DFT results

strontium orthostannate (Cmce, No. 64), (110) facet, 5.2 Å thick film; r2SCAN+D3(BJ); surface formation energy: 1.4 J m-2
TaNbW<sub>4</sub> (P-3m1, No. 164), (11-20) facet, 9.0 Å thick film; HSE06 (remark: doubtful: it includes the strain energy of another functional's geometry); surface formation energy: 3.3 J m-2
RhZnSb (F-43m), (110) surface, 4.3 Å film; PBEsol; surface formation energy: 1.0 J m-2
Li<sub>4</sub>SeO<sub>5</sub> (C2/c, No. 15), (001) facet, 3.9 Å thick film; HSE12s (remark: doubtful: it includes the strain energy of another functional's geometry); surface formation energy: 0.7 J m-2
Sc<sub>3</sub>Ru<sub>2</sub>IrAl<sub>3</sub> (P-62m, No. 189), (10-10) facet, 17.6 Å thick film; PBEsol; surface formation energy: 1.8 J m-2
Au3Ge2 (P-1), (010) surface, 21.0 Å film; PBEsol; surface formation energy: 0.7 J m-2
Hf2PdAu3 (P4mm), (110) surface, 9.9 Å film; PBEsol; surface formation energy: 1.6 J m-2
Nb5W2 (I4/mmm), (100) surface, 4.8 Å film; r2SCAN+SOC (remark: doubtful: it includes the strain energy of another functional's geometry); surface formation energy: 2.9 J m-2